Within MACE-MPA-0+D3(BJ) (machine-learned potential), trigonal ZnHgSSe (P3m1, trigonal) (-1.5% biaxial strain parallel to (10-10)) is found to have a strain energy of 3.204 meV/atom and a mean in-plane normal stress in the tension-positive convention of -1.403 GPa.

CO2-III (Cmce) (+0.75% biaxial strain in the (010) plane) was studied in r2SCAN+D4, where its strain energy equals 0.086 meV/atom and its mean in-plane normal stress in the tension-positive convention equals 0.129 GPa.

tetragonal Rh8Cu (I4/mmm, tetragonal) (+1.5% shear, axes [001] and [100]) was studied in GFN1-xTB (tight binding), where its strain energy equals 0.500 meV/atom and its shear stress component equals 0.811 GPa.

Within PBEsol+D3(BJ), trigonal Ga8Se5S3 (P3m1, trigonal) (+1% biaxial strain parallel to (0001)) is found to have a strain energy of 1.541 meV/atom and a mean in-plane normal stress in the tension-positive convention of 1.231 GPa.

NbNiGe (Pnma) (+2% biaxial strain in the (001) plane) was studied in PET-MAD-S 1.6 (machine-learned potential), where its strain energy equals 9.760 meV/atom and its mean in-plane normal stress in the tension-positive convention equals 5.409 GPa.

Within GAM, orthorhombic CdHg3Te4 (Pmn2_1, orthorhombic) (-2.25% biaxial strain parallel to (001)) is found to have a strain energy of 8.004 meV/atom and a mean in-plane normal stress in the tension-positive convention of -1.347 GPa.

Within MACE-MPA-0 (machine-learned potential), orthorhombic Pd3S (Cmcm, orthorhombic) (+2% biaxial strain parallel to (010)) is found to have a strain energy of 5.108 meV/atom and a mean in-plane normal stress in the tension-positive convention of 2.465 GPa.

Within MEAM (force field), orthorhombic Mn13Fe3 (Amm2, orthorhombic) (-1.2% biaxial strain parallel to (100)) is found to have a strain energy of 1.389 meV/atom and a mean in-plane normal stress in the tension-positive convention of -1.539 GPa.

Within GGA-PBEsol, HfRuRhIn (P-43m) (-1.5% biaxial strain in the (111) plane) is found to have a strain energy of 9.451 meV/atom and a mean in-plane normal stress in the tension-positive convention of -6.173 GPa.

tetragonal NaMgSb (P4/nmm, tetragonal) (under uniaxial strain of +1% in the [110] direction) was studied in PET-OMAD-S+D3(BJ) (machine-learned potential), where its strain energy equals 0.313 meV/atom and its uniaxial normal stress (compression negative) equals 0.401 GPa.

Within GGA-PBEsol, monoclinic Y2C3N6 (C2/m, monoclinic) (+2.4% equibiaxial strain in (001), other strain components zero) is found to have a strain energy of 8.087 meV/atom and a mean in-plane normal stress in the tension-positive convention of 4.356 GPa.

inverse perovskite Sr3GeO (Pnma, orthorhombic) (-0.75% biaxial strain parallel to (001)) was studied in GGA-PBEsol, where its strain energy equals 0.923 meV/atom and its mean in-plane normal stress in the tension-positive convention equals -0.725 GPa.

Within r2SCAN+D3(BJ)-ATM, Na2UO4 (Pbam) (+4.5% shear strain between [100] and [010]) is found to have a strain energy of 2.686 meV/atom and a shear stress component of 1.401 GPa.

Within EAM (force field), orthorhombic NiCuAl2 (Imm2, orthorhombic) (+3% equibiaxial strain in (001), other strain components zero) (remark: doubtful: it relaxed to a cell whose proportions differ from the given one's by over 8%) is found to have a strain energy of 13.33 meV/atom and a mean in-plane normal stress in the tension-positive convention of 5.042 GPa.

tetragonal Pd6AuCu (P4/mmm, tetragonal) (under uniaxial strain of -2.4% in the [001] direction) was studied in r2SCAN meta-GGA, where its strain energy equals 2.383 meV/atom and its uniaxial normal stress (compression negative) equals -1.908 GPa.

Within GGA-PBEsol, Mg2ZnO3 (I4/mmm) (+0.5% biaxial strain in the (100) plane) is found to have a strain energy of 0.446 meV/atom and a mean in-plane normal stress in the tension-positive convention of 1.784 GPa.

α-MoO3 (Pnma, orthorhombic) (+1.6% biaxial strain parallel to (010)) was studied in rev-vdW-DF2, where its strain energy equals 1.363 meV/atom and its mean in-plane normal stress in the tension-positive convention equals 1.420 GPa.

Within PBEsol+D3(BJ), hexagonal MgZnSe2 (P-6m2, hexagonal) (under uniaxial strain of +1% in the [0001] direction) is found to have a strain energy of 0.516 meV/atom and a uniaxial normal stress (compression negative) of 0.733 GPa.

rhombohedral Ga2Al2BAs5 (R3m, rhombohedral) (uniaxial [0001] strain of -3.6%, laterally clamped) was studied in GFN1-xTB (tight binding), where its strain energy equals 12.80 meV/atom and its uniaxial normal stress (compression negative) equals -5.596 GPa.

Co3Ir2Si5 (C2/m) (+1.6% uniaxial strain along [100]) was studied in PET-MAD-S 1.6 (machine-learned potential), where its strain energy equals 1.591 meV/atom and its uniaxial normal stress (compression negative) equals 2.650 GPa.

orthorhombic Mg3P2O8 (Cmce, orthorhombic) (-1% biaxial strain parallel to (001)) was studied in PET-MAD-S 1.6 (machine-learned potential), where its strain energy equals 1.551 meV/atom and its mean in-plane normal stress in the tension-positive convention equals -2.593 GPa.

tetragonal P3Cl14Br (I4/m, tetragonal) (under uniaxial strain of -1% in the [110] direction) was studied in PET-OMAD-S+D3(BJ) (machine-learned potential), where its strain energy equals 0.060 meV/atom and its uniaxial normal stress (compression negative) equals -0.080 GPa.

Within r2SCAN+D3(BJ), triclinic C6H11NO2 (P-1, triclinic) (under uniaxial strain of +1.5% in the [010] direction) is found to have a strain energy of 0.112 meV/atom.

Within GGA-PBEsol, In2O3 (Cmc21) (+3% biaxial strain in the (001) plane, other dimensions held) is found to have a strain energy of 13.47 meV/atom and a mean in-plane normal stress in the tension-positive convention of 3.642 GPa.